Simulation summary

ZnO:Y (P6₃mc) with [Y] = 5.9×10²⁰ cm⁻³ (1.39% of Zn sites), periodic array of neutral dopants, at the undoped r2SCAN lattice, no spin-orbit coupling | TASK on r2SCAN geometries (remark: the same calculation in HSE06 missed its lab check) | E$_{F}$ − E$_{V}$ 2.852 eV | blue shift of the absorption edge 0.879 eV | electron effective mass from the plasma frequency 0.399 m_e | unscreened free-carrier plasma energy 1.42 eV